{"formula": "Ta2WMoS8", "sg": "Pmm2", "case": "neutral O interstitial, 24-atom cell", "xc": "r2SCAN", "remark": "doubtful: the cell, or its vacuum, may be too small for this result", "mean density of states in a window of roughly ±0.4 eV centred on EF [states/eV per atom]": 0.203}
{"formula": "NaLiAg₆I₈", "sg": "F4̄3m", "xc": "GFN1-xTB (tight binding)", "B0 [GPa]": 35}
{"formula": "α-zirconium(101̄0)", "case": "13.8 Å slab", "xc": "RPBE", "remark": "doubtful: it includes the strain energy of another functional's geometry", "surface energy per unit area [J/m2]": 1.52, "experimental value": "Zr (α (hcp), P63/mmc): mean surface energy 1.9 J/m²"}
{"formula": "TaW₂Si₆(100)", "sg": "C2/m", "case": "7.9 Å slab", "xc": "r2SCAN", "mean nearest-neighbour (NN) spacing [Å]": 2.544, "z_max − z_min of the slab's atomic positions [Å]": 6.377, "minimum interatomic distance [Å]": 2.504}
{"formula": "ZrMoS₄", "sg": "P6̄m2", "case": "Cl substituting for S (next to 3 Zr), biaxial ε∥ = -1.6% on (0001), doping level 1/16", "xc": "r2SCAN+D3(BJ)-ATM", "ΔE_sub [eV]": -0.87}
{"formula": "KCO₂(010)", "sg": "Pbam", "case": "5.5 Å slab", "xc": "PBE", "mean nearest-neighbour (NN) spacing [Å]": 1.611, "z_max − z_min of the slab's atomic positions [Å]": 3.970, "minimum interatomic distance [Å]": 1.232}
{"formula": "delta′-niobium(III) nitride(101̄0)", "sg": "P6₃/mmc", "case": "5.1 Å slab", "xc": "PBEsol", "mean nearest-neighbour (NN) spacing [Å]": 2.113, "z_max − z_min of the slab's atomic positions [Å]": 3.764, "minimum interatomic distance [Å]": 2.098}
{"formula": "WMoSe₄", "sg": "P6̄m2", "case": "Bi substituting for Se (next to 3 W), site fraction 1/16", "xc": "PBE+D3(BJ)", "unit-cell parameter a [Å]": 3.280, "cell length c [Å]": 12.99, "average nearest-neighbor distance at the 3-coordinate dopant site [Å]": 2.869, "volumetric strain based on volume per atom [%]": 2.099}
{"formula": "Ge₂SSe", "sg": "Pmc2₁", "case": "freestanding sheet, 2-layer", "xc": "rev-vdW-DF2", "remark": "doubtful", "electron affinity χ [eV]": 3.64}
{"formula": "Ge2Sn", "sg": "P-3m1", "case": "(11-20) surface, 6.3 Å film, hydrogen-capped", "xc": "r2SCAN", "VBM depth below vacuum [eV]": 4.78}
{"formula": "Bi₂O₂BrCl", "sg": "Imma", "case": "Pb substituting for Bi (site 2 of 2), site fraction 1/8", "xc": "PBE+D3(BJ)", "ΔE_sub [eV]": 1.38}
{"formula": "W₄Ge₃Si₅", "sg": "Amm2", "case": "Sn substituting for Ge (site 2 of 3), site fraction 1/6", "xc": "r2SCAN", "unit-cell parameter a [Å]": 3.270, "unit-cell parameter b [Å]": 6.550, "cell length c [Å]": 16.04, "average nearest-neighbor distance at the 10-coordinate dopant site [Å]": 2.750, "volumetric strain based on volume per atom [%]": 2.056}
{"formula": "GaAlSe₃", "sg": "Cm", "xc": "PBEsol", "direction-averaged hole mass mh (harmonic mean) [mₑ]": 0.721}
{"formula": "Pb2ZrTiO6", "sg": "Amm2", "case": "neutral O vacancy (next to 1 Ti and 1 Zr), 30-atom cell", "xc": "PBE", "mean outward relaxation of the nearest neighbours around the defect [Å]": 0.149, "maximum host-atom displacement [Å]": 0.315}
{"formula": "In₂Al₃As₅", "sg": "C2", "case": "neutral In on the As site (site 3 of 3), 40-atom supercell", "xc": "PBE", "calculated E_LUMO − E_HOMO [eV]": 0.000}
{"formula": "HfZrSi2O8", "sg": "I-4m2", "case": "neutral Zr-on-Si antisite (site 1 of 2), 36-atom cell, from the pure elements", "xc": "MACE-MPA-0 (machine-learned potential)", "formation energy E_f [eV]": 1.96}